{"compound": "interstitial O near the interface of amorphous HfO2 on amorphous SiO2", "system": "3.4 Å into the amorphous HfO2 from interface 2, bonded to 2 O at charge +2, bonded to 4 Hf at charge -2", "method": "TASK", "remark": "one site in one model; a metastable level in HSE06; the glass itself may hold the carrier; includes a wider rearrangement of the stack; the defect moves or rebonds away from this site; the same calculation in HSE06 missed its lab check", "-1/-2 trap level above the valence band edge of amorphous HfO2 [eV]": 0.75}
{"compound": "V_O + H near the interface of a-HfO2 on a-Al2O3", "system": "a-Al2O3 side of interface 1, d = 0.1 Å", "method": "DFT (r2SCAN)", "remark": "one site in one model; a metastable level in HSE06; the glass itself may hold the carrier; the same calculation in HSE06 missed its lab check", "+1/0 trap level above the valence band edge of amorphous HfO2 [eV]": 3.93, "0/-1 trap level above the valence band edge of amorphous HfO2 [eV]": 3.84}